Calculations on trigonal SnSi₇C₄Ge₄ (space group No. 156) with DFT-PBEsol yield a unit-cell parameter a of 3.245 Å, a length of lattice vector c of 26.75 Å, a D_calc of 4.449 g/cc, an average distance from each atom to its closest neighbor of 2.103 Å, a shortest Ge–neighbor distance in the first coordination shell of 2.298 Å and a largest Ge–ligand distance in the first coordination shell of 2.449 Å.
With PET-OMat-S (machine-learned potential), we obtain for tetragonal Ta₅Ti₂Ru₇ (space group No. 123) (+1.5% biaxial (001) strain at constant perpendicular cell length) a strain-induced change in total energy of 10.58 meV/atom and a mean in-plane stress (negative in compression) of 7.009 GPa.
With DFT (r2SCAN), we obtain for MnP-type FeP (remark: doubtful) an electronic DOS in a window of about ±0.2 eV centered on the Fermi energy of 0.101 states/eV per atom.
With rev-vdW-DF2, we obtain for orthorhombic GeSe a hole effective mass (harmonic mean over directions) of 0.322 mₑ.